Calculated properties

* cubic PdAsSe (space group P2$_1$3): r²SCAN B$_0$ 104 GPa
* orthorhombic Ti$_6$AlC$_4$ (space group Cmcm): r²SCAN B$_0$ 191 GPa
* tetragonal TiRh$_5$Zn$_2$ (space group I4/mmm): r²SCAN B$_0$ 219 GPa
* V6FeRu (space group Pm-3): r²SCAN B$_0$ 207 GPa
* monoclinic NaLi$_3$CoTeO$_6$ (space group C2): r2SCAN+U B$_0$ 94 GPa
* monoclinic Cu$_4$Zn$_5$Ga (space group C2/m): r²SCAN B$_0$ 111 GPa
* orthorhombic Gd$_3$Zn$_{11}$ (space group Immm): r²SCAN B$_0$ 82 GPa
* tetragonal SrAg$_{12}$ (space group I4/mmm): r²SCAN B$_0$ 83 GPa
* monoclinic Mg$_2$Rh$_3$O$_8$ (space group C2/m): r²SCAN B$_0$ 134 GPa
* NbMoIr2 (space group P4/mmm): r²SCAN B$_0$ 303 GPa
* triclinic C$_4$H$_5$N$_3$I$_2$ (space group P$\bar{1}$): r2SCAN+rVV10 B$_0$ 12 GPa
* BaVOF5 (space group Pbcm): r²SCAN B$_0$ 33 GPa
* hollandite KIr$_4$O$_8$ (space group C2/m): r²SCAN B$_0$ 148 GPa
* IrAl3 (space group P63/mmc): r²SCAN B$_0$ 165 GPa
* orthorhombic Y$_3$Co$_3$Al (space group Cmcm): r²SCAN B$_0$ 81 GPa
* monoclinic C$_6$H$_{15}$ClN$_2$O (space group P2$_1$): r2SCAN+rVV10 B$_0$ 14 GPa